compound	space group	system	functional	remark	result
ZnO(10-10) (wurtzite, P6_3mc, clean surface)	-	etch step *ZnF + HF(g) → *ZnF-F + H (on 1 O), where F is shared with Zn (HF splitting its H-F bond; once the site has reacted with 1 HF), simulation cell of 1.34 nm²	r2SCAN+rVV10	-	E_HOMO − E_vac of the slab before reaction -6.16 eV; LUMO level of the slab before the etch step (E_vac = 0) -4.92 eV; Δμz per cell (TS − initial surface, z pointing out of the surface) -0.24 e Å
the first transition state in the aqueous cleavage of the Si-Ge bond of SiH(OH)2-GeH3 (a cluster model of SiGe) by water (helped by H3PO4)	-	3 further explicit waters, etchant at 1 mol/L, associative path; at this point: Si-O forms and H transfer	B3LYP-D4/C-PCM	-	Si–Ge distance to the leaving group 2.415 Å; imaginary frequency magnitude 641 cm⁻¹; length of the partially formed Si-O bond 1.893 Å; ∠(incoming group···central atom–leaving group) 90 deg
hydroxylated monoclinic HfO2(-111) surface (2.3 terminal OH/nm², 2.3 bridging OH/nm²)	-	Cl atom (bonded to Si; accepting an H bond from O) of intact adsorbed SiMeCl3, adsorbed at an areal density of 0.76/nm²	r2SCAN on r2SCAN+rVV10 geometries	at best metastable, as a reacted form is lower	ground-state QTAIM charge of Cl -0.76 e; atoms-in-molecules (AIM) charge on Cl with the core vacancy present and its charge counted 0.01 e; core-hole-induced increase in the adsorbate's Bader electron count (overestimates CT) 0.14
short-circuited RuAl(001)/wz-Ga0.67Sc0.33N(0001)/RuAl(001) heterostructure with each electrode terminated by its Ru plane	-	8 cation planes thick, ordered alloy with zigzag chains of the rarer cation, CsCl-type RuAl strained to fit the film, single domain, planes counted from the interface that the polarization points away from	r2SCAN+rVV10	not checked against measurements; an interface reacted	out-of-plane polar cation–anion displacement in cation layer 7 0.56 Å; out-of-plane polar cation–anion displacement in cation layer 8 0.33 Å
gaseous LaCl2(OtBu)	-	name: (tert-butoxo)dichlorolanthanum	ωB97X-D3(BJ)	-	zero-point energy EZP 3.470 eV
ScAl	Pm-3m	freestanding 0.84 nm (100) film, conduction along [010] at 300 K, 5 layers of atoms, each face ending in aluminum	RPBE on rescaled r2SCAN geometries	not checked against measurements	Sharvin conductance per unit width 4.91 G₀/nm; area-specific ballistic conductance G_bal/A 0.446 ×10¹⁵ S/m²; conductance per unit cross section relative to bulk in the ballistic limit 1.18; σ/σ_bulk (same constant τ) 1.34
MgO	Fm-3m	Re on Mg's site, in its lowest form at each charge	DD-r2SCAN	the supercell may bias an open shell's anisotropy; not checked against measurements	isotropic elastic dipole in charge state +2 with the Fermi level at the VBM (positive for lattice expansion) 6.7 eV
first transition state in the aqueous cleavage of the Si-H bond of SiH2(OH)-H by OH⁻	-	3 further explicit waters, etchant at 1 mol/L, associative path; at this point: Si-O forms and H transfer	ωB97M-V/SMD//B3LYP-D4	-	Wiberg index of the scissile Si–H bond to the leaving group 0.89; IAO-derived charge of the silicon center 1.03 e; net atomic charge of the leaving H from IAO population analysis -0.21 e; Wiberg bond index (WBI) for the incipient Si–O bond 0.15
perovskite BaZrO3 with 2 Al substituting for Zr and 1 O vacancy per 8 formula units	-	lowest-total-energy arrangement found, relaxed lattice and positions, Amm2, c ≥ b ≥ a in pseudocubic axes	DFT (PBEsol)	not checked against measurements	a 4.093 Å; unit-cell edge length b 4.093 Å; cell parameter along the c axis 4.164 Å; volume per formula unit 69.77 Å^3; average bond angle at anions shared by neighboring octahedra 170.1 deg
gallium interstitial in amorphous Al3O3N	-	defect charge +2, energetically preferred site of each cell, arithmetic mean over cells	DFT (r2SCAN)	this method missed its lab check; a learned potential made the glass	first-neighbour distance of the Ga atom 1.92 Å
acac transfer from adsorbed Al(acac)(CH3) to the Al/Ru-terminated RuAl(110) surface to leave adsorbed Al(CH3)	-	acac: acetylacetonate	harmonic transition-state theory on rev-vdW-DF2	this method missed its lab check on barriers; DFT didn't follow the whole path	log10 kf(200 °C) in s⁻¹ 6.2; log10 kf(300 °C) in s⁻¹ 7.6; log10 kf(400 °C) in s⁻¹ 8.6; lg(k_rev/s⁻¹) at 300 °C, site-normalised, unit coverages 11.6
α-cristobalite SiO2(101) with 4.9 single silanols per nm²	-	band of the O-H stretch of weakly hydrogen-bonded OH bonded to Si (one mode per cell) at the reacting site after the step O-Ru(C5H5)(CO)2* + H2O → O-Ru(OH)(CO)2* + CpH (earlier: RuCpEt(CO)2 binds at O-H and loses Et as C2H6), 1.6 nm² cell	rev-vdW-DF2	the product may have lower forms	⟨d⟩ of the stretching bonds 0.980 Å
fluorinated m-HfO2(-111), F areal density 18.3 × 10¹⁴ cm⁻²	-	reaction Hf* + 4 F* + CH3SH(g) → Hf vacancy + HfF3(SCH3)(g) + HF(g) at a top Hf atom (originally bonded to 6 F; already out on the surface, 6.3 Å from its lattice site), rebuilt surface geometry, in-plane cell area 1.31 nm²	HSE06-D3(BJ)//r2SCAN+rVV10	r2SCAN+rVV10 missed its lab check on which materials etch; the surface has many rebuilt forms, and lower ones may exist; the surface is metastable, as it has a lower form	energy of the overall reaction per atom removed 3.32 eV
individual B atom on a defect-free, free-standing trigonal prismatic (1H) MoS2 monolayer	-	-	RPBE-D3(0) on r2SCAN+rVV10 geometries	r2SCAN+rVV10 missed the one such barrier measured; the top may be in a higher spin state; the top is a crossing of two spin states, not a saddle; partly strain, at r2SCAN+rVV10's lattice constant	E(TS) − E(sheet) − E(free atom) for passage through the sheet -1.91 eV
an intermediate of the gas-phase ligand exchange TaH(CH3)3Cl + BH3 → TaH2(CH3)3 + BH2Cl	-	singlet, with both the old and the new bonds	r2SCAN-D4//ωB97X-D3(BJ)	not checked against measurements	ΔH(298 K) relative to separated reactants -92.1 kJ mol⁻¹
Si(001) channel with La-doped HfO2/SiO2 as gate dielectric	-	added O atom (bonded to 1 H at 0.96 Å and 1 Si at 1.63 Å with an angle of 123°; 0.9 Å into the amorphous SiO2 from the Si/SiO2 interface at the channel's lower face) at a Si dangling bond (backed by two Si and one O) with added OH (charge 0; 0.7 Å into the amorphous SiO2 from the Si/SiO2 interface at the channel's lower face) in a stack	hybrid DFT (HSE06)	one small model of the interface	IAO partial charge on O in the ground state -0.83 e
NbC	Fm-3m	N migration by the interstitial mechanism, under 1 bar each of NH3 and H2, as if the solution stayed dilute and no compound formed	r2SCAN + harmonic transition-state theory	not checked against measurements; the defect's cell may have distorted, which slightly raises its energy; the barrier differs much at the rougher settings that chose the path	log10 P (permeability in atoms/m/s, T = 100 °C) -48.6; log10 P (permeability in atoms/m/s, T = 400 °C) -16.3; log10 P (permeability in atoms/m/s, T = 800 °C) -1.1
cubic Y2O3	Ia-3	Ca on Y's site next to Zr on Y's site, in its lowest form at each charge	DD-r2SCAN	the supercell may bias an open shell's anisotropy; not checked against measurements	min. slope of formation energy vs. (001) biaxial tensile strain across orientational variants of the defect, q = +1, EF = VBM 25 meV/%; maximum dE_f/dε over defect orientations for biaxial tensile strain in the (001) plane, q = +1, EF at the VBM 49 meV/%; rate of change of the formation energy with uniaxial-stress tensile strain along [110], q = +1, Fermi energy at the valence band edge, lowest value over orientations -5 meV/%; upper limit over orientations of the formation energy vs. tensile strain slope, uniaxial stress along [110], charge +1, Fermi energy at the valence band edge 44 meV/%
La2O3 (amorphous)	-	reaction La-O + CH3OH → La-OCH3 + H-O of one molecule with one La-O bond, at one 2.36 Å bond picked for a low transition state, with the attacked La bonded to 6 O, and the leaving O to 4 La at angles of 98°, 102° and 103° to the bond, before the molecule comes	r2SCAN+rVV10	a learned potential made the glass	Bader charge on the attacked La atom 2.07 e; Bader charge on the leaving O atom -1.38 e
amorphous 1:4:1 indium-gallium-zinc oxide	-	O atom (bonded to 2 In, 1 Ga and 1 Zn; 3.67 Å from the defect) at interstitial H (charge +1; as a hydroxyl; nearest metals Ga at 2.3 Å, Ga at 2.4 Å, Ga at 2.7 Å, Ga at 3.0 Å and Ga at 3.0 Å)	HSE06 on r2SCAN geometries	such values missed their lab check; a learned potential made the glass	¹⁷O NMR quadrupolar coupling parameter C_Q -2.54 MHz
(010)-oriented monoclinic HfO2 between two (001)-oriented TiN electrodes with O added at an areal density of 7.5 nm⁻²	-	Hf atom (bonded to 7 O at 2.05 to 2.40 Å and 1 F at 2.69 Å; bonded to the added F; 3.2 Å into the monoclinic HfO2(010) from the electrode's outer plane) at interstitial F (0.6 Å outside the electrode's outer plane) in a stack	LAK ΔSCF on r2SCAN geometries	atoms' shifts narrowly missed their lab check; one small model of the interface; includes a wider rearrangement of the stack; atoms move off their sites; the frozen core made Hf's shifts 21% too large in test molecules	change in the same atom's Hf 4f binding energy on introducing the defect 0.25 eV
elemental ruthenium	P63/mmc	ordered substitutional alloy with Ti occupying 1/16 of the Ru sites, cell formula Ru15Ti, SG P-6m2, charge 0, tensile axis [0001], other σij = 0	DFT (r2SCAN)	run without spin, though a magnetic state lies lower at the highest stress	interatomic distance for the most elongated Ru–Ru neighbor pair under 0% tensile strain 2.652 Å; interatomic distance for the most elongated Ru–Ru neighbor pair under 1% tensile strain 2.669 Å; interatomic distance for the most elongated Ru–Ru neighbor pair under 2.5% tensile strain 2.696 Å; interatomic distance for the most elongated Ru–Ru neighbor pair under 5% tensile strain 2.745 Å; interatomic distance for the most elongated Ru–Ru neighbor pair under 7.5% tensile strain 2.801 Å; interatomic distance for the most elongated Ru–Ru neighbor pair under 10% tensile strain 2.896 Å
amorphous 5:1:3 indium-gallium-zinc oxide	-	Zn atom (neighbours O at 1.93, 1.96, 2.02 and 2.07 Å; nearest metal Zn at 3.00 Å; 3.52 Å from the defect) at interstitial H (charge +1; as a hydroxyl; nearest metals Zn at 2.4 Å, Ga at 2.4 Å, In at 2.4 Å, In at 2.5 Å and Zn at 2.6 Å)	HSE06 ΔSCF on r2SCAN geometries	not checked against measurements; a learned potential made the glass; without the cell's charged background, about 0.2 eV higher per unit of positive charge	Zn 2p core-level binding energy shift relative to the Zn average in the defect-free film 0.22 eV
amorphous 2:1:3 indium-gallium-zinc oxide	-	O atom (of a hydroxyl; neighbours Zn at 1.99 Å (which has 4 O), Zn at 2.13 Å (4 O), Zn at 2.16 Å (5 O); H at 0.987 Å; 0.99 Å from the defect) at interstitial H (charge +1; as a hydroxyl; nearest metals Zn at 2.3 Å, Zn at 2.5 Å, Zn at 2.5 Å, Zn at 2.6 Å and Ga at 2.8 Å)	r2SCAN ΔSCF	a learned potential made the glass; without the cell's charged background, about 0.2 eV higher per unit of positive charge	O 1s core-level binding energy shift relative to the O average in the defect-free film 1.44 eV